Formula & System & Method & Remark & Charge state with the lowest formation energy at every Fermi level in the In0.5Ga0.5As gap [e] \\
\hline
Ga_Al defect near the Al2O3/In0.5Ga0.5As(001) interface with cation termination & 2.0 Å into the amorphous Al2O3 from interface 2, the lower cation-terminated (001) face of In0.5Ga0.5As against Al2O3, at a site bonded to 4 O & HISS & one site in one model; shallow levels aren't counted; includes a wider rearrangement of the stack & 0.00 \\